At the r2SCAN+rVV10 level, CdIn6Cl8 in R-3 shows a mh* (ab plane) of 1.5 mₑ and an effective mass of holes in the c direction of 3.2 mₑ.

At the r2SCAN+rVV10 level, EuCaSb in I4/mmm, No. 139 shows an E_f of -1.11 eV per atom.

At the r2SCAN+U level, ScNiSr3O6 in C2/c, No. 15 shows a G-modulus of 65.2 GPa, a modulus of elasticity in tension of 166 GPa, a lateral contraction ratio ν of 0.27, a D_calc of 5.27 g cm⁻³, an incompressibility K of 121 GPa and a universal anisotropy index (5G_V/GR + KV/KR − 6) of 0.63.

According to r2SCAN, Zn2Pt2Ba in I4/mmm, No. 139 has a 5p-projected electron count per Ba site in the occupied bands of 6.0, a centre of gravity of the occupied Ba 5p states with respect to the Fermi energy of -13.30 eV, a 5d-projected electron count per Pt site in the occupied bands of 9.4, a centre of gravity of the occupied Pt 5d states with respect to the Fermi energy of -3.00 eV, a 3d-projected electron count per Zn site in the occupied bands of 10 and a centre of gravity of the occupied Zn 3d states with respect to the Fermi energy of -7.26 eV.

At the r2SCAN level, Pt4RuNi5 in P4/mmm, No. 123 shows a bulk elastic modulus of 245 GPa.

According to r2SCAN, Ag3Pd2Ca3 in P-62m, No. 189 has a color coordinate L* of 82, an a* of -3, a b* coordinate in CIELAB colour space of 13 and a chroma C* of 13.

At the r2SCAN level, arsenopyrite-type RuAsS shows a hole eff. mass (5° from a) of 0.98 mₑ, a b-axis hole effective mass of 1.0 mₑ and a hole effective mass at 5° from the normal to the ab plane of 1.9 mₑ.

According to r2SCAN, Hf(CN2)2 (hafnium carbodiimide) in Pbcn, No. 60 has a stiffness coefficient c44 of 13.6 GPa, a stiffness coefficient c55 of 33.5 GPa and a stiffness coefficient c66 of 52.7 GPa.

According to r2SCAN+rVV10, SrAs2 in P21/c has a theoretical smallest direct gap of 1.04 eV.

At the r2SCAN level, Ti6Nb5Au in Immm shows a partial DOS of Ti 3d states at EF per eV and Ti atom of 1.30, a partial DOS of Nb 4d states at EF per eV and Nb atom of 1.20 and a partial DOS of Au 5d states at EF per eV and Au atom of 0.12.

At the r2SCAN+rVV10 level, C2H10Cl4CuN2 in P21/c, No. 14 shows a V/N of 10.9 Å^3/atom.

At the r2SCAN level, IrNiS4 in P21/c, No. 14 shows a shortest S–S distance of 2.12 Å, a distance between the nearest iridium and sulfur atoms of 2.34 Å and a distance between the nearest nickel and sulfur atoms of 2.34 Å.

According to r2SCAN, Ca2ZnGe3 in P63/mmc (remark: metallic, and in good metals electrons carry most of the heat) has a bulk modulus divided by modulus of rigidity of 1.50, a P-wave velocity VP of 4.84 km s⁻¹, a vt of 2.87 km s⁻¹, a vm of 3.18 km s⁻¹, a TD of 337 K and a κ_min of 0.75 W/mK.

At the r2SCAN level, AlPt2Ba2 in C2/c, No. 15 shows a mean net atomic charge of Ba from Bader analysis of 1.18 e, a mean net atomic charge of Pt from Bader analysis of -1.77 e and a mean net atomic charge of Al from Bader analysis of 1.19 e.

According to r2SCAN, Y6NS5 in C2/m has a stiffness coefficient c11 of 183 GPa, a stiffness coefficient c12 of 54.2 GPa, a stiffness coefficient c13 of 69.5 GPa, a stiffness coefficient c22 of 181 GPa, a stiffness coefficient c23 of 69.7 GPa and a stiffness coefficient c33 of 159 GPa.

According to r2SCAN, MoAs2S in C2/m, No. 12 has an unscreened free-carrier plasma energy ħω_p of 3.21 eV, a smallest principal value of unscreened ħω_p of 0.79 eV, an energy of the lowest-lying plasmon of 8.18 eV, an onset of interband transitions of 0.33 eV, a solar absorptance αs (opaque) of 55 % and a T_vis of a 10 nm film of 33 %.

At the r2SCAN level, PtPd2Mo in I4/mmm, No. 139 (remark: metallic, and in good metals electrons carry most of the heat) shows a bulk modulus divided by modulus of rigidity of 2.38, a P-wave velocity VP of 5.27 km s⁻¹, a vt of 2.73 km s⁻¹, a vm of 3.06 km s⁻¹, a TD of 370 K and a κ_min of 0.99 W/mK.

According to r2SCAN, ZrTa2N in P4/nmm has a G-modulus of 81.2 GPa, a modulus of elasticity in tension of 216 GPa, a lateral contraction ratio ν of 0.33, a D_calc of 12.6 g cm⁻³, an incompressibility K of 215 GPa and a universal anisotropy index (5G_V/GR + KV/KR − 6) of 0.46.

According to r2SCAN, Co5CrAs in P4/mmm, No. 123 has a largest on-site spin moment (sphere-integrated) of 2.66 μ_B.

At the r2SCAN level, In2NiMg2 in Ibam, No. 72 shows a Re εr at 633 nm wavelength of -9.9 and an imaginary part of the relative permittivity at 633 nm of 18.

At the r2SCAN level, Ba28In11 in Imm2 shows a V/N of 47.2 Å^3/atom.

At the r2SCAN + SOC level, Cr2Ba2TlF11 in I4/mmm, No. 139 shows a m_orb(Cr) for M ∥ c of -0.025 μ_B and an orbital moment μL of Cr for spins parallel to the a axis of -0.026 μ_B.

According to r2SCAN, MoTaAs4 in Cm, No. 8 has a stiffness coefficient c11 of 316 GPa, a stiffness coefficient c12 of 64.5 GPa, a stiffness coefficient c13 of 86.9 GPa, a stiffness coefficient c22 of 204 GPa, a stiffness coefficient c23 of 117 GPa and a stiffness coefficient c33 of 255 GPa.

At the r2SCAN level, GaPdCu2 in P4/mmm, No. 123 shows an average Bader volume of Cu of 11.8 Å³, an average Bader volume of Pd of 16.2 Å³ and an average Bader volume of Ga of 12.3 Å³.

According to r2SCAN+rVV10, GdPSeS3 in P-1, No. 2 has a theoretical smallest direct gap of 2.27 eV.

At the r2SCAN level, Li2SrZn2Ge2 in R-3m shows a mean net atomic charge of Li from Bader analysis of 0.86 e, a mean net atomic charge of Sr from Bader analysis of 1.40 e, a mean net atomic charge of Zn from Bader analysis of -0.15 e and a mean net atomic charge of Ge from Bader analysis of -1.40 e.

According to r2SCAN, SnPtIrSc in F-43m, No. 216 has a plasma frequency ωp of 5.32 eV, an rms electron group velocity at EF of 5.70 ×10⁵ m/s and a figure of merit ρ0λ of 10.4 ×10⁻¹⁶ Ω m².

According to r2SCAN, CuMg4Y in Cmmm, No. 65 has a mean net atomic charge of Y from Bader analysis of 1.48 e, a mean net atomic charge of Mg from Bader analysis of 0.41 e and a mean net atomic charge of Cu from Bader analysis of -3.11 e.

At the r2SCAN level, Au2InSn in Pmmn shows an EFG Vzz (In) of 2.58 ×10²¹ V/m², an asymmetry parameter of the electric field gradient at In of 0.56, a size of the In NMR quadrupolar coupling CQ of 48.1 MHz, a frequency of the uppermost In NQR line of 7.81 MHz, an EFG Vzz (Sn) of 1.54 ×10²¹ V/m² and an asymmetry parameter of the electric field gradient at Sn of 0.84.

At the r2SCAN+rVV10 level, ULiKSe3 in P21/m, No. 11 shows a U spin moment magnitude (with SOC) of 1.86 μ_B and a total spin magnetic moment with spin-orbit coupling of 1.90 μB per formula unit.

According to r2SCAN, Cu2RhCoSc4 in R-3m, No. 166 has a spectral extent of optical hyperbolicity of 0.00 eV and an interband ε2 averaged over 800–2500 nm of 28.

At the r2SCAN+rVV10 level, AlInCl6 in C2, No. 5 shows an electron effective mass at 11° from the normal to the bc plane of 0.89 mₑ, a b-axis electron effective mass of 1.1 mₑ and a me* (11° from [001]) of 1.7 mₑ.